Calculated properties

- 6H-SiC (P63mc), started as P63mc: MEAM (force field) energy relative to the P3m1 phase -0.70 meV/atom